First-principles data

| formula | space group | case | method | density of states within about 0.2 eV of the Fermi level [states/eV per atom] |
|---|---|---|---|---|
| In4SbSe3 | I4/mmm | (100) surface, 11.8 Å film | r2SCAN+D3(BJ) | 0.317 |